Sc- and Nb-codoped o-ZrO2 (Pca2₁), Sc at 3.12% and Nb at 3.12% of the cation sublattice, stress-free, one quasi-random Zr30ScNbO64 cell by r²SCAN+rVV10 (remark: not checked against measurements) → lattice constant a 5.265 Å, lattice constant b 5.053 Å, lattice constant c 5.077 Å
low-density a-InGaZnO4 model with ρ = 5.53 g·cm⁻³, Ga atom (bonded to 4 O; 3.53 Å from the defect) at an O vacancy (charge +2; the missing O was bonded to 3 In and 1 Zn; nearest metals In at 2.2 Å, In at 2.4 Å, In at 2.8 Å, In at 3.3 Å and Zn at 3.5 Å) by r²SCAN (remark: such values missed their lab check; a learned potential made the glass; includes a lasting rearrangement of the glass) → quadrupole coupling C_Q of ⁷¹Ga -14.0 MHz, field-gradient asymmetry η 0.31
WC (tungsten carbide) (P-6m2), freestanding [10-10]-oriented nanowire, 1.19 nm in diameter,, 54 atoms per repeat, as W27C27 by r²SCAN (remark: magnetic here, unlike the bulk, perhaps spuriously) → density of states at the Fermi level 0.263 states/(eV atom)
Al2O3/Al0.25Ga0.75N(0001), O atom (bonded to 3 Al at 1.76 to 1.86 Å; 2.5 Å from the defect's centre; 2.9 Å into the amorphous Al2O3 from the interface at the N face (000-1) of Al0.25Ga0.75N) at an O vacancy (charge +2; 1.1 Å into the amorphous Al2O3 from the interface at the N face (000-1) of Al0.25Ga0.75N) in a stack by HSE06 ΔSCF (remark: atoms' shifts narrowly missed their lab check; one small model of the interface; the glass has partly ordered; includes a wider rearrangement of the stack) → core-level O 1s binding-energy shift (relative to the same atom without the defect) 0.94 eV
amorphous Ga2O3, Ga atom (neighbours O at 1.82, 1.86, 1.92, 1.99 and 2.21 Å; nearest metal Ga at 3.09 Å; 4.5 Å from the defect) at an O vacancy (charge +1; the missing O was bonded to 3 Ga; nearest metals Ga at 1.8 Å, Ga at 1.8 Å, Ga at 2.8 Å, Ga at 3.1 Å and Ga at 3.6 Å) by HSE06 on r²SCAN geometries (remark: not checked against measurements; a learned potential made the glass; this method's Ga and In couplings were 30 to 70% too small in two measured radicals; the isotropic part lacks core polarization; this form is never the stable one in HSE06) → isotropic ⁶⁹Ga hyperfine coupling 71.1 MHz, principal ⁶⁹Ga hyperfine value (smallest in size) 68.5 MHz, principal ⁶⁹Ga hyperfine value (middle in size) 68.8 MHz, principal ⁶⁹Ga hyperfine value (largest in size) 76.1 MHz
dried amorphous SiO2, with strained, exposed Si and 1.4 free OH per nm², Si atom (in H6NSi2; bonded to 3 H and N; one of 2 alike) of reacted trisilylamine (split into H6NSi2 (on Si) and SiH3 (on O)), coverage 0.69 per nm² by r²SCAN on r²SCAN+rVV10 geometries (remark: one small patch, and a learned potential made the glass; the surface is metastable, as it has a lower form; other products may be lower) → Bader charge of Si (ground state) 2.73 e, Bader charge of Si (with the core hole, counting its charge) 2.07 e, adsorbate's gain of Bader electrons with the core hole (which overstates the charge transfer) 0.12
GaN (gallium(III) nitride), (Mg(Ga)–V(N)) defect complex, charge +1, spin 1/2, about Cs symmetry, nucleus: Ga with 3 N at 1.89 to 1.90 Å, with the most spin, mean of 2 alike by HSE (remark: this charge is never the stable one) → quadrupole coupling eQVzz/h of ⁶⁹Ga 79.5 MHz, field-gradient asymmetry η 0.03, net spin on the atom (in its Voronoi cell) 0.181 electrons, net s spin on the atom (in its PAW sphere) 0.006 electrons, net p spin on the atom (in its PAW sphere) 0.046 electrons, net d spin on the atom (in its PAW sphere) 0.008 electrons
Si (silicon), (In(Si)–Pt(Si)) defect complex, charge +1, atom: Si with 1 Pt at 2.34 Å and 3 Si at 2.36 to 2.37 Å, 2.3 Å from the defect by r²SCAN ΔSCF (remark: such values missed their lab check; one k-point can split like atoms by about 0.3 eV; the frozen core may make Si's shifts 10 to 20% too large) → initial-state part of the Si 2p shift (relative to the perfect crystal) 0.64 eV
yttrium-doped zinc blende GaN, 50 at.% on the cation sublattice, stress-free, one quasi-random Ga24Y24N48 cell by HSE06 on r²SCAN+rVV10 geometries (remark: this method missed its lab check) → theoretical band gap (counting any defect levels) 2.80 eV
the gas-phase dissociative electron attachment e⁻ + CHFCl2 → CHFCl⁻ + Cl by ωB97M-V//ωB97X-D3(BJ) (remark: not checked against measurements) → thermochemical threshold energy at 0 K 2.30 eV
surface step CH3NCCH2* + O* → CH3NCCH* + OH* on the (10-11) face of ruthenium by harmonic transition-state theory on RPBE//rev-vdW-DF2 → log10 of the forward rate constant in s⁻¹ (200 °C, per site at unit coverages) -2.0, log10 of the forward rate constant in s⁻¹ (300 °C, per site at unit coverages) 0.7, log10 of the forward rate constant in s⁻¹ (400 °C, per site at unit coverages) 2.5, log10 of the backward rate constant in s⁻¹ (300 °C, per site at unit coverages) 3.0
wet-etch reaction in which NH3 in water breaks the Si-Si bond of silicon modeled as a Si(SiH3)(OH)2-SiH3 cluster, 3 further explicit waters, etchant at 1 mol/L, associative path by ωB97M-V/SMD//B3LYP-D4 (remark: this method missed its lab check) → Gibbs energy barrier at 25 °C (largest rise from the reactants or any minimum reached first) 89.8 kJ/mol, log10 of the Eyring rate per bond in s⁻¹ (25 °C, 1 mol/L of etchant) -2.9, log10 of the second-order Eyring rate constant per bond in L mol⁻¹ s⁻¹ (25 °C, dilute limit) -2.9
conversion of Al(CH3CH(CH2)CH3)2* and TiF4* to Al(CH3CH(CH2)CH3)2F* and TiF3* on aluminum-terminated γ-TiAl(110) by harmonic transition-state theory on rev-vdW-DF2 (remark: this method missed its lab check on barriers; no saddle was found on the path) → log10 of the forward rate constant in s⁻¹ (200 °C, per site at unit coverages) 8.2, log10 of the forward rate constant in s⁻¹ (300 °C, per site at unit coverages) 9.2, log10 of the forward rate constant in s⁻¹ (400 °C, per site at unit coverages) 9.9, log10 of the backward rate constant in s⁻¹ (300 °C, per site at unit coverages) 12.9
polar orthorhombic (Pca21) ZrO2, (001) film at +2% biaxial strain, single domain, axis 1 the long one and 3 along the polarization as counted from fluorite by r²SCAN (remark: not checked against measurements) → elastic constant C11 218 GPa, elastic constant C22 359 GPa, elastic constant C33 349 GPa, elastic constant C23 107 GPa, elastic constant C13 59 GPa, elastic constant C12 60 GPa
H/Si(110) surface, H-covered everywhere but the reaction site, reaction SiH2Cl* + H* → SiH2* + HCl(g) (elimination from an adsorbed fragment; the group's Cl leaves with the other site's H) at two bonded surface atoms (Ge-SiH2Cl and Ge-H), 1.25 nm² cell by r²SCAN+rVV10 (remark: not checked against measurements) → reaction energy (to the separated products, at the best site found) 2.39 eV
the reaction Nb(N(CH3)2)5* → Nb(CH3NCH2)(N(CH3)2)4* + H* on Si-terminated NbSi2(10-12) by harmonic transition-state theory on RPBE//rev-vdW-DF2 → log10 of the backward rate constant in s⁻¹ (300 °C, per site at unit coverages) 13.1, log10 of the reaction probability per collision from the gas (300 °C) -16.5
slab model of the tetragonal HfO2 (101) surface (P42/nmc, free-standing, 6 cation layers), indexed on a 3.6 × 3.6 × 5.2 Å cell, bare, doped with 2 Sc for Hf and 1 O vacancy per 45 Å² cell, dopants in the second cation layer by r²SCAN on r²SCAN+rVV10 geometries (remark: the same calculation in r2SCAN+rVV10 missed its lab check; the doped film is only metastable; includes the doped film's leaving its phase with the dopants in the middle) → segregation energy from the film's middle (negative if favorable) 0.125 eV per Sc
wurtzite AlN (P63mc), Y on Al's site next to a vacancy of Al, net spin 2 μB at charge -1 and 1 μB at charge -2, in a metastable form at charge -1 by DD-r²SCAN (remark: such values missed their lab check) → emission width at 0 K (electron capture at charge -1) 0.54 eV
Ni3Si (Pm-3m), H trapped at a vacancy of Ni, H next to 5 Ni by PBEsol on rescaled r²SCAN geometries (remark: not checked against measurements) → binding energy of interstitial H to the vacancy (positive if they attract, without zero-point energy) 0.43 eV, binding energy of interstitial H to the vacancy (positive if they attract, with zero-point energy from r2SCAN) 0.44 eV
gaseous Sc(N(CH3)2)3, 10 Pa in 100 Pa of N2 by PBE0-D3(BJ) (remark: not checked against measurements) → log10 of the equilibrium fraction of formula units that are monomers (100 °C) -10.6, log10 of the equilibrium fraction of formula units that are monomers (200 °C) -6.9, log10 of the equilibrium fraction of formula units that are monomers (300 °C) -4.5, log10 of the equilibrium fraction of formula units that are monomers (400 °C) -2.9
ferroelectric orthorhombic hafnia, (H(i)–H(i)) defect complex, in its lowest form at each charge by DD-r²SCAN (remark: the pair may not be bound; not checked against measurements) → relaxation volume (charge +2, Fermi level at the valence band top) 3.5 Å³, relaxation volume (charge +2, Fermi level at the conduction band bottom) 7.1 Å³, slope of the formation energy with tensile biaxial strain in the (001) plane (charge +2, Fermi level at the valence band top) -64 meV/%, slope of the formation energy with tensile strain under uniaxial stress along [100] (charge +2, Fermi level at the valence band top) -69 meV/%
gaseous InMe(hfac), name: (hexafluoroacetylacetonato)(methyl)indium by PBE0-D3(BJ)//ωB97X-D3(BJ) (remark: not checked against measurements) → vertical ionization energy 7.82 eV, adiabatic ionization energy 6.67 eV, vertical electron affinity 1.59 eV, adiabatic electron affinity 2.24 eV, anion vertical detachment energy 2.77 eV
polar orthorhombic (Pca21) Hf0.5Zr0.5O2 with Al on 12.5% of the cation sites, Ce on 6.25% of the cation sites and compensating vacancies on 3.12% of the O sites, stress-free, one quasi-random Hf13Zr13Al4Ce2O62 cell by r²SCAN (remark: not checked against measurements) → lattice constant a 5.269 Å, lattice constant b 5.010 Å, lattice constant c 5.088 Å
the reaction CH2C(O)CHC(CH2)O* + O* → CH2C(O)CHC(CH)O* + OH* on Rh(211) by harmonic transition-state theory on optB88-vdW//rev-vdW-DF2 (remark: the same calculation in rev-vdW-DF2 missed its lab check on barriers) → log10 of the forward rate constant in s⁻¹ (200 °C, per site at unit coverages) -1.7, log10 of the forward rate constant in s⁻¹ (300 °C, per site at unit coverages) 0.8, log10 of the forward rate constant in s⁻¹ (400 °C, per site at unit coverages) 2.6, log10 of the backward rate constant in s⁻¹ (300 °C, per site at unit coverages) -0.3
clean Cu(111), ordered monolayer of the carboxylic acid C7H6O2 (R-COOH → RCOO* + ½ H2, R = phenyl), 4.55 molecules per nm², 2 per cell by optB88-vdW on rev-vdW-DF2 geometries (remark: not checked against measurements) → reaction energy per molecule (from the uncoated surface and the gas, negative if favourable) -1.24 eV
Te-doped m-Hf0.5Zr0.5O2 (P21/c), 3.12 cat% Te, stress-free, one quasi-random Zr16Hf15TeO64 cell by DFT-LDA (remark: not checked against measurements) → mean optical permittivity 5.22
amorphous In-Ga mixed oxide with a molar In-to-Ga ratio of 1:2, O atom (bonded to 1 In and 2 Ga; 3.94 Å from the defect) at an O vacancy holding one H (charge -1; as H on metal; the missing O was bonded to 1 In and 3 Ga; nearest metals In at 2.0 Å, Ga at 2.1 Å, Ga at 2.2 Å, Ga at 2.4 Å and Ga at 3.2 Å) by r²SCAN (remark: such values missed their lab check; a learned potential made the glass; metals trap two of the electrons, and in HSE06 such forms are almost never as stable as charge +1) → quadrupole coupling C_Q of ¹⁷O 3.19 MHz, field-gradient asymmetry η 0.51
isolated system of one neutral scandium atom and one neutral tungsten atom, lowest electronic state found, relative to the separate atoms by scalar-relativistic ωB97M-V (remark: not checked against measurements) → interaction energy (0.3 Å apart) 8779.3 eV, interaction energy (0.35 Å apart) 5858.1 eV, interaction energy (0.4 Å apart) 4010.2 eV, interaction energy (0.45 Å apart) 2800.4 eV, interaction energy (0.5 Å apart) 2005.4 eV, interaction energy (0.6 Å apart) 1099.6 eV
an intermediate of the gas-phase ligand exchange InCl3 + AlH(CH3)2 → InHCl2 + Al(CH3)2Cl, singlet, with both the old and the new bonds by ωB97X-D3(BJ) → entropy at 298 K and 1 bar relative to the separated reactants -162.8 J/(mol K), In-Al distance (additional bond between the two reactants) 2.95 Å, In-Al Mayer bond order (additional bond between the two reactants) 0.17, total Hirshfeld charge on the first reactant's atoms -0.05 e
gas-phase dissociation Zn(allyl)Cl → Zn(allyl) + Cl by ωB97M-V//ωB97X-D3(BJ) (remark: not checked against measurements) → bond dissociation energy at 0 K 4.58 eV
Cu2O (Pn-3m), Na on Cu's site next to interstitial H, charge 0, C1 but nearly Cs symmetry, local vibrational mode: the 2nd highest of 3 by HSE06 at r²SCAN's lattice → harmonic wavenumber 790 cm-1
amorphous mixed oxide of indium, gallium and zinc in the atomic proportions 3:2:1, O atom (bonded to 2 In, 1 Ga and 1 Zn; 2.73 Å from the defect) at interstitial H (charge -1; as H on metal; nearest metals In at 1.7 Å, Zn at 2.8 Å, In at 3.1 Å, Ga at 3.2 Å and Ga at 3.2 Å) by r²SCAN (remark: not checked against measurements; a learned potential made the glass; usually not the lowest form at this charge; without the cell's charged background, about 0.2 eV higher per unit of positive charge; with the core hole its sign may differ) → initial-state O 1s binding-energy shift (relative to its element's mean in the defect-free film) -0.01 eV, initial-state O 1s binding-energy shift (relative to the same atom without the defect) -0.08 eV